compound; symmetry; system; theory; remark; electron affinity [eV]; expt.
Ga2Al2AsSb3(010); Cm; 6.4 Å film; rMS-RPBEl; -; 4.67; -
Ag2CdSiS2Se2(110); Fmm2; 11.3 Å film; optPBE-vdW; -; 5.08; -
SnGeSeTe(010); R3m; 6.3 Å film; HSE; -; 4.04; -
MgCdZn2Te4(11-20); P3m1; 11.0 Å film; HISS; -; 3.18; -
HgAlSCl(11-20); P3m1; 3.6 Å film; HSE; -; 2.55; -
WTiO4(100); P2_12_12; 9.3 Å film; HSE; -; 5.15; -
UB2O6 (uranyl metaborate); -; V_O (q = 0) (next to 1 U) in a sheet, 27-atom cell; HISS; doubtful; 4.51; -
CsScCdCl6; P312; (11-20) surface, 13.3 Å film; HSE; -; 3.31; -
GaN (gallium mononitride); -; slab model of the (110) surface, about 8 Å thick, with Sc for the outermost Ga; PBEsol+SOC; -; 2.48; -
ZnSe (zinc monoselenide); R3m; (11-20) slab, 4.0 Å film; GGA-PBEsol; -; 3.26; ZnSe (F-43m): electron affinity = 4.09 eV (300 K)
Sn4GeTe5; I4; (100) surface, 14.7 Å film; GGA-PBEsol; -; 3.89; -
OsTe2 (osmium ditelluride); Pnnm; (010) slab, 16.0 Å film; r2SCAN+rVV10; -; 4.86; -
Mg2AgAlSe4(100); I-42m; 5.9 Å film; GGA-PBEsol; -; 4.41; -
Cd3SSeTe(010); Cc; 11.3 Å film; EV93; -; 3.62; -
GaAl2Sb3(010); Cc; 6.5 Å film; r2SCAN+D4; -; 4.80; -
MgAgCl3(10-10); P-31m; 17.0 Å film; GGA-PBEsol; -; 4.03; -